Simulation summary

Q: What does r2SCAN+D3(BJ) give for InSe (indium monoselenide) (Cm)?
A: The shear modulus (Hill average) is 15.16 GPa, the Young's modulus (Hill average) is 38.16 GPa and the Poisson's ratio (Hill average) is 0.259.

Task: estimate the MACE-MPA-0 (machine-learned potential) result for YRh2Zn2 (P4/mbm).
Answer: shear modulus (Hill average) 42.17 GPa, Young's modulus (Hill average) 113.9 GPa, elastic constant C11 170.6 GPa, elastic constant C12 119.3 GPa, elastic constant C13 91.10 GPa and elastic constant C33 203.0 GPa

Q: What does HSE06 give for Ag3Al2GaS6 (P31m)?
A: The shear modulus (Hill average) is 31.05 GPa, the Young's modulus (Hill average) is 82.41 GPa, the energy of mixing from AgAlS2 and AgGaS2 in the P3m1 structure is 1.094 meV/atom, the Poisson's ratio (Hill average) is 0.327, the longitudinal speed of sound in a polycrystal is 5.028 km/s and the transverse speed of sound in a polycrystal is 2.550 km/s.

Q: What does PET-MAD-S 1.6 (machine-learned potential) give for TiNbAu (P4/nmm)?
A: The shear modulus (Hill average) is 41.04 GPa, the Young's modulus (Hill average) is 111.8 GPa, the elastic constant C11 is 159.8 GPa, the elastic constant C12 is 116.9 GPa, the elastic constant C13 is 121.5 GPa and the elastic constant C33 is 188.6 GPa.

Q: What does PBEsol give for Sc2Zn2Sn (P4/mbm)?
A: The shear modulus (Hill average) is 55.11 GPa, the Young's modulus (Hill average) is 135.9 GPa, the elastic constant C11 is 164.0 GPa, the elastic constant C12 is 51.54 GPa, the elastic constant C13 is 53.50 GPa and the elastic constant C33 is 123.2 GPa.

Q: What does PET-MAD-S 1.6 (machine-learned potential) give for MgInSiN3 (Cc)?
A: The shear modulus (Hill average) is 88.23 GPa, the Young's modulus (Hill average) is 223.6 GPa, the highest zone-centre vibration of the computed cell is 874.9 cm⁻¹, the Poisson's ratio (Hill average) is 0.267, the longitudinal speed of sound in a polycrystal is 7.611 km/s and the transverse speed of sound in a polycrystal is 4.291 km/s.

Q: What does MACE-MPA-0 (machine-learned potential) give for Cu4In3Bi (Pmm2)?
A: The shear modulus (Hill average) is 16.87 GPa, the Young's modulus (Hill average) is 46.40 GPa, the highest zone-centre vibration of the computed cell is 206.1 cm⁻¹, the Poisson's ratio (Hill average) is 0.376, the longitudinal speed of sound in a polycrystal is 3.170 km/s and the transverse speed of sound in a polycrystal is 1.416 km/s.

Task: estimate the PBEsol result for SrLa2SnO6 (P2_1/c).
Answer: shear modulus (Hill average) 45.86 GPa, Young's modulus (Hill average) 118.8 GPa, Poisson's ratio (Hill average) 0.296, longitudinal speed of sound in a polycrystal 5.032 km/s and transverse speed of sound in a polycrystal 2.711 km/s

Task: estimate the PET-OMat-S (machine-learned potential) result for Zr2ZnAl (I4/mmm).
Answer: shear modulus (Hill average) 38.11 GPa, Young's modulus (Hill average) 101.2 GPa, elastic constant C11 149.5 GPa, elastic constant C12 62.65 GPa, elastic constant C13 80.34 GPa and elastic constant C33 139.9 GPa

Q: What does SevenNet-0 (machine-learned potential) give for RuIr3Co2 (P-1) (remark: not the ground state)?
A: The shear modulus (Hill average) is 57.26 GPa, the Young's modulus (Hill average) is 160.5 GPa, the Poisson's ratio (Hill average) is 0.402, the longitudinal speed of sound in a polycrystal is 4.603 km/s, the transverse speed of sound in a polycrystal is 1.866 km/s and the elastic Debye temperature is 264.9 K.

Q: What does PET-MAD-S 1.6 (machine-learned potential) give for FrNa2Li2CuP2 (C2/m)?
A: The shear modulus (Hill average) is 9.94 GPa, the Young's modulus (Hill average) is 25.88 GPa, the highest zone-centre vibration of the computed cell is 566.3 cm⁻¹, the Poisson's ratio (Hill average) is 0.302, the longitudinal speed of sound in a polycrystal is 3.273 km/s and the transverse speed of sound in a polycrystal is 1.743 km/s.

Q: What does MACE-MPA-0 (machine-learned potential) give for Pt2NiZn (I4/mmm)?
A: The shear modulus (Hill average) is 67.75 GPa, the Young's modulus (Hill average) is 182.2 GPa, the elastic constant C11 is 263.2 GPa, the elastic constant C12 is 148.9 GPa, the elastic constant C13 is 173.6 GPa and the elastic constant C33 is 245.0 GPa.

Q: What does EAM (force field) give for Pt6CuNi3Al6 (I4mm) (remark: doubtful: it relaxed to a cell whose proportions differ from the given one's by over 8%)?
A: The shear modulus (Hill average) is 53.50 GPa, the Young's modulus (Hill average) is 144.5 GPa, the highest zone-centre vibration of the computed cell is 346.9 cm⁻¹, the energy of mixing from Pt3Cu2Al3 and Pt3Ni2Al3 in the P4mm structure is 2.424 meV/atom, the Poisson's ratio (Hill average) is 0.351 and the longitudinal speed of sound in a polycrystal is 4.511 km/s.

Task: estimate the PET-OMat-S (machine-learned potential) result for Fe3PdNi6 (P21/m).
Answer: shear modulus (Hill average) 69.78 GPa, Young's modulus (Hill average) 184.5 GPa, Poisson's ratio (Hill average) 0.322, longitudinal speed of sound in a polycrystal 5.441 km/s, transverse speed of sound in a polycrystal 2.788 km/s and elastic Debye temperature 410.9 K

Q: What does PET-MAD-S 1.6+D3(BJ) (machine-learned potential) give for Te4Bi3AsCl4 (Cm)?
A: The shear modulus (Hill average) is 12.54 GPa, the Young's modulus (Hill average) is 31.47 GPa, the highest zone-centre vibration of the computed cell is 224.9 cm⁻¹, the energy of mixing from TeAsCl and TeBiCl in the P63mc structure is 1.356 meV/atom and the Poisson's ratio (Hill average) is 0.255.

Task: estimate the PET-OMat-S (machine-learned potential) result for Ti2ZnAl (P4/mmm).
Answer: shear modulus (Hill average) 52.43 GPa, Young's modulus (Hill average) 134.9 GPa, elastic constant C11 149.0 GPa, elastic constant C12 78.43 GPa, elastic constant C13 87.15 GPa and elastic constant C33 146.7 GPa